With PBEsol, we obtain for FeSi-type RuGe(001) (4.8 Å thick) a γ_surf of 1.5 J m-2. Calculations on Si2CGe in R3m with PBE yield a DOS near E_F (about ±0.2 eV) of 0.239 states/eV per atom and a mean carrier speed at the Fermi energy of 8.147 10⁵ m/s. Calculations on the point defect Fe_W in 2H-WSe₂ (doped with 25% iron and biaxially strained by +4.5% in the (0001) plane) with LDA (remark: doubtful: the moment doesn't fit the electron count, so bands are partly filled on this k-mesh) yield a theoretical energy of the lowest unoccupied state relative to the highest occupied state of 0.000 eV. Calculations on Ga4TeSe3 in P2/m with PBE+D3(BJ) yield a formation enthalpy of -0.5 eV/atom.